Simulation summary

formula; space group; system; method; remark; result
trigonal SnZnTe2; P3m1; -; rVV10; -; volume 34.5 Å³/atom
LaAuZn2Ga; I-4m2; -; PBEsol; -; lowest optical phonon at the zone centre (negative if imaginary) 45.09 cm⁻¹
tetragonal ScZrTi2P2; I4mm; -; PBEsol+DMFT; -; "largest lasting moment of a d shell in the paramagnet 0.232 μB; largest instantaneous moment of a d shell 1.648 μB; mass enhancement of the quasiparticles 1.170"
tetragonal BaZn3Ga; I4mm; -; r2SCAN-L; doubtful: it includes the strain energy of another functional's geometry; formation energy -0.30 eV/atom
rhombohedral MnPtBr6; R-3; -; r2SCAN; -; volume 26.5 Å³/atom
tetragonal Li2TlGaTe4; I-4; +2% uniaxial strain along [001]; r2SCAN; -; static dielectric constant 11.7
tetragonal PtCdAgZn; P4mm; -; HSE06; doubtful: it relaxed to a cell whose proportions differ from the given one's by over 8%; bulk modulus 91 GPa
triclinic ScZn2SbSO5; P1; -; r2SCAN; -; calculated band gap 2.20 eV